Within r²SCAN+rVV10, the band of the rock of CH3 bonded to N (the 2nd highest in wavenumber of 3 such; 4 modes per cell) at the reacting site after the step Hf(NMe2)4 → Hf(NMe2)3* + NMe2* on clean p(2×2)-reconstructed Ge(100) surface with asymmetric dimers (1.3 nm² cell) (remark: the product may have lower forms) is found to have an intensity-weighted band center in the harmonic approximation of 1150 cm^-1 and an ω_harm (D in place of H) of 930 cm^-1.